{"compound": "Be₂ZnCdSe₄", "space_group": "No. 6", "method": "PET-OMat-S (machine-learned potential)", "mean atomic volume [Å³ per atom]": 21.5}